Within PBEsol, Sn4S2OSe3Te2 (Pm) is found to have a theoretical band gap E_g of 0.0 eV. Within HSEsol, NiTaGe(001) (Pnma) (film 14.2 angstroms in thickness) is found to have a density of states N(E) averaged over approximately E_F ± 0.2 eV of 0.466 states/eV per atom. Within HSE12s, AuPtCa2(010) (Amm2) (film 5.8 angstroms in thickness) is found to have an electron work function of 3.1 eV. A neutral La vacancy (next to 2 Ge and 4 Se) in La5GeSe4 (I4/m) (30-atom cell) was studied in r2SCAN, where its mean outward relaxation of the nearest neighbours around the defect equals 0.074 angstrom and its maximum change in position of a host atom equals 0.078 angstrom. Au substituting for Ni (site 2 of 3) in PdNi6 (I4/mmm) (1 in 30) was studied in PET-OMat-S (machine-learned potential), where its ΔE_sub equals 0.4 eV. Within rVV10, a sheet of InSb3S2Te4 (P1) (1 layer) is found to have an enthalpy of formation of -0.1 eV atom⁻¹. Within HSE06, Ga2Rh4FeAg (P4/mmm) is found to have a density of states N(E) averaged over approximately E_F ± 0.4 eV of 0.247 states/eV per atom, a spin polarization near E_F of -30.55 % and a highest spin moment of any atom of 3.684 μ_B. InCuRhZr(110) (F-43m) (film 9.1 angstroms in thickness) was studied in WC (remark: doubtful: it includes the strain energy of another functional's geometry), where its surface formation energy equals 1.7 J/m². Pd-site Cd (next to 2 Ga, 2 Ge and 7 Pd) in GaPd8Ge2 (Immm) (with 12.5% cadmium) was studied in r2SCAN, where its density of states N(E) averaged over approximately E_F ± 0.4 eV equals 0.283 states/eV per atom. Within OFR2, neutral interstitial Sr in Mg2Sr6N (Fm-3m) (36 atoms per supercell) is found to have a density of states N(E) averaged over approximately E_F ± 0.4 eV of 0.913 states/eV per atom. Within OFR2, neutral Zn on the Al site (13-fold site) in Al6Zn2Rh (P31m) (27-atom simulation cell, with respect to the elemental phases) (remark: doubtful: it includes the strain energy of another functional's geometry) is found to have an energy of formation of 0.2 eV. Within OFR2, Mo3TiS5Se3 (Cm) is found to have a density of states N(E) averaged over approximately E_F ± 0.4 eV of 0.319 states/eV per atom.